DFT results

Calculations on vanadium-site niobium (Nb_V) (site 1 of 2) in V5RuGa2 (space group P-4m2) (substitution level 1/20) with r²SCAN yield a substitutional energy of 0.36 eV.
With HISS, we obtain for V2GaC MAX phase a mean density of states in a window of roughly ±0.4 eV centred on EF of 0.421 states/eV per atom.
With PBEsol, we obtain for a (110) film of ScPt2In (about 7 Å thick, with Sn for the outermost In) a calculated band gap Eg of 0.00 eV.
Calculations on U2Cu4As5 (space group I4/mmm) with PBEsol+SOC yield a mean density of states in a window of roughly ±0.4 eV centred on EF of 0.969 states/eV per atom, a maximum site-projected spin moment of 1.330 μ_B and a maximum on-site orbital magnetic moment (absolute value) of 1.665 μ_B.
With r2SCAN+D3(BJ), we obtain for CaCuW2O8 (space group P-1) a calculated largest gap near EF of 1.425 eV and a calculated ε(lowest unoccupied) − ε(highest occupied) of 1.022 eV.
Calculations on the ordered Mg0.4Zn0.6S0.2Te0.8(11-20) surface (space group R3m) (4.3 Å thick film) with HSE06 yield a calculated lowest direct bandgap of 3.419 eV.
With PET-OMAD-S (machine-learned potential), we obtain for the BaCuSi(100) surface (space group P4/nmm) (10.4 Å thick film) a surface energy of 0.64 J m⁻².
Calculations on ordered Cd0.2Zn0.8Te (space group I-4) with HSEsol yield a calculated largest gap near EF of 1.911 eV and a calculated ε(lowest unoccupied) − ε(highest occupied) of 1.911 eV.